DFT results

Compound & Symmetry & Case & Theory & Remark & ¹⁷O isotropic hyperfine coupling constant [MHz] & Uniaxial hyperfine constant b of the oxygen-17 nucleus (A∥ = a + 2b) [MHz] & Electric quadrupole interaction constant eQV_zz/h of O-17 [MHz] & Nuclear quadrupole coupling asymmetry η & Voronoi atomic spin population ρ [electrons] & s-projected spin magnetization within the atom's PAW sphere [electrons] \\
\hline
HfO2 & Pca21 & F on O's site next to interstitial H, charge -1, spin 1/2, on the O site with 3 Hf at a mean 2.10 Å, about C1 symmetry, nucleus: O with 3 Hf at 2.07 to 2.15 Å, 2.07 Å from the atom with the most spin & HSE06 & this charge is never the stable one; the electron may be partly the host's own & -10.9 & -5.35 & 1.93 & 0.45 & 0.068 & 0.001 \\